Simulation summary

According to DFT (r2SCAN), tetragonal YScIn$_{2}$N$_{4}$ (space group P4/mmm, tetragonal) (+3.6% biaxial strain in the (001) plane, other dimensions held) (remark: doubtful) has a lowest zone-center optical phonon frequency (negative if imaginary) of -175.5 cm^-1. According to DFT (LDA), Sc2As (space group P4/nmm) has a lowest zone-center optical phonon frequency (negative if imaginary) of 123.3 cm^-1.